Computed values

According to r²SCAN on HSE06 geometries, a Sc_Si-Be_Si pair in 4H-CSi (4H polytype, charge -2, spin 1/2, on the hexagonal site of Si and the quasi-cubic site of Si, about Cs symmetry, nucleus: Si with 4 C at 1.86 to 1.89 Å, 4.5 Å from the atom with the most spin, mean of 2 alike) has a spin density integrated over the atom's Voronoi cell of 0.008 electrons.
At the r²SCAN on HSE06 geometries level, a N_i-Bi_Si pair in Si (charge +1, spin 1/2, about Cs symmetry, nucleus: Si with 4 Si at 2.34 to 2.36 Å, 5.73 Å from the atom with the most spin, mean of 2 alike) (remark: sensitive to the k-mesh) shows a spin density integrated over the atom's Voronoi cell of 0.010 electrons.
At the r²SCAN on HSE06 geometries level, a V_O-La_Zr pair in monoclinic O2Zr [#14] (charge -2, spin 1/2, on the O site with 3 Zr at a mean 2.09 Å, about C1 symmetry, nucleus: La with 7 O at 2.26 to 3.16 Å, part of the defect, 3.57 Å from the atom with the most spin) shows a spin density integrated over the atom's Voronoi cell of 0.019 electrons.
According to PBEsol on HSE06 geometries, a N_O-Ca_Hf pair in monoclinic HfO2 [#14] (charge +1, spin 1, on the O site with 3 Hf at a mean 2.08 Å, about C1 symmetry, nucleus: Hf with 7 O at 2.03 to 2.36 Å, 3.13 Å from the atom with the most spin) has a spin density integrated over the atom's Voronoi cell of 0.018 electrons.
At the r²SCAN on HSE06 geometries level, Ga on Hf's site next to interstitial H in HfZrO4 [Pc] (polar orthorhombic phase, Hf and Zr in alternate (001) planes, charge -1, spin 1/2, about C1 symmetry, nucleus: Hf with 7 O at 2.05 to 2.25 Å, 3.39 Å from the atom with the most spin) (remark: this charge is never the stable one) shows a spin density integrated over the atom's Voronoi cell of 0.004 electrons.
According to r²SCAN on HSE06 geometries, the point defect Rh_C in cubic diamond (C) (charge 0, spin 1/2, about C3v symmetry, nucleus: C with 4 C at 1.49 to 1.56 Å and 1 Rh at 2.49 Å, 1.49 Å from the atom with the most spin, mean of 3 alike) has a spin density integrated over the atom's Voronoi cell of -0.001 electrons.
At the PBEsol on HSE06 geometries level, a V_Al-Hf_Al pair in AlN (charge -1, spin 1/2, about C1 symmetry, nucleus: Al with 4 N at 1.87 to 1.89 Å, 1.87 Å from the atom with the most spin) shows a spin density integrated over the atom's Voronoi cell of 0.004 electrons.
According to HSE06 hybrid DFT, a Zr_Si-Ge_Si pair in quartz (O2Si) [#154] (charge -1, spin 1/2, about C1 symmetry, nucleus: Si with 4 O at 1.59 to 1.64 Å, 3.08 Å from the atom with the most spin) (remark: a lower, rearranged state exists) has a spin density integrated over the atom's Voronoi cell of 0.009 electrons, a spin-up minus spin-down s occupation in the atom's PAW sphere of 0.002 electrons, an integrated p spin density inside the atomic PAW sphere of 0.004 electrons and a d-projected spin magnetization within the atom's PAW sphere of 0.003 electrons.